Simulation summary

hexagonal AgCuAl<sub>2</sub>O<sub>4</sub> (P-6m2, No. 187)
functional: DFT (PBEsol)
G<sub>VRH</sub>: 71.22 GPa
Hill-averaged Young's modulus: 188.3 GPa
c<sub>11</sub>: 302.7 GPa
c<sub>12</sub>: 81.99 GPa
c<sub>13</sub>: 82.71 GPa

Be2Sn2PAs3 (C2)
functional: PET-OMAD-S (machine-learned potential)
G<sub>VRH</sub>: 38.90 GPa
Hill-averaged Young's modulus: 97.57 GPa
ν<sub>H</sub>: 0.254
isotropic aggregate V<sub>P</sub>: 4.866 km s⁻¹
polycrystalline transverse sound velocity: 2.793 km s⁻¹
θ<sub>D</sub>^el: 333.3 K

cubic YCuPdIn (F-43m, No. 216)
functional: PET-OMat-S (machine-learned potential)
G<sub>VRH</sub>: 13.13 GPa
Hill-averaged Young's modulus: 37.59 GPa
c<sub>11</sub>: 110.5 GPa
c<sub>12</sub>: 81.31 GPa
c<sub>44</sub>: 12.24 GPa
ν<sub>H</sub>: 0.431

cubic BaCaZnSn (F-43m, No. 216)
functional: DFT (PBEsol)
G<sub>VRH</sub>: 20.67 GPa
Hill-averaged Young's modulus: 51.33 GPa
c<sub>11</sub>: 55.09 GPa
c<sub>12</sub>: 22.17 GPa
c<sub>44</sub>: 24.06 GPa
ν<sub>H</sub>: 0.242

trigonal Pb<sub>3</sub>SeTe<sub>2</sub> (P-3m1, No. 164)
functional: DFT (PBEsol)
G<sub>VRH</sub>: 27.92 GPa
Hill-averaged Young's modulus: 70.00 GPa
c<sub>11</sub>: 83.39 GPa
c<sub>12</sub>: 22.47 GPa
c<sub>13</sub>: 36.79 GPa

orthorhombic RbMg<sub>3</sub>ZnPAs<sub>2</sub> (Pmm2, No. 25)
functional: PET-OMat-S+D3(BJ) (machine-learned potential)
G<sub>VRH</sub>: 20.86 GPa
Hill-averaged Young's modulus: 52.27 GPa
ν<sub>H</sub>: 0.253
isotropic aggregate V<sub>P</sub>: 4.193 km s⁻¹
polycrystalline transverse sound velocity: 2.412 km s⁻¹
θ<sub>D</sub>^el: 278.7 K

monoclinic Sc<sub>3</sub>Te<sub>2</sub>S<sub>2</sub> (C2/m, No. 12)
functional: PET-OMat-S (machine-learned potential)
G<sub>VRH</sub>: 32.41 GPa
Hill-averaged Young's modulus: 81.29 GPa
ν<sub>H</sub>: 0.254
isotropic aggregate V<sub>P</sub>: 4.665 km s⁻¹
polycrystalline transverse sound velocity: 2.679 km s⁻¹
θ<sub>D</sub>^el: 307.7 K

trigonal Zn<sub>6</sub>Te<sub>5</sub>O (P31m, No. 157)
functional: PET-MAD-S 1.6 (machine-learned potential)
G<sub>VRH</sub>: 26.24 GPa
Hill-averaged Young's modulus: 68.16 GPa
frequency of the highest optical mode at Γ in the computed cell: 418.8 cm-1
enthalpy of mixing ΔH<sub>mix</sub> from the P63mc end members ZnO and ZnTe: 96.45 meV atom⁻¹
ν<sub>H</sub>: 0.299
isotropic aggregate V<sub>P</sub>: 3.962 km s⁻¹